Q: What does PBEsol give for Li2NbBiO6 (R3) (-0.8% uniaxial strain parallel to [1-100])?
A: The me* is 0.61 m_e.

Q: What does PBEsol give for LiSbHf2O6 (I-42m) (at p = 4 GPa)?
A: The calculated lowest direct bandgap is 1.777 eV.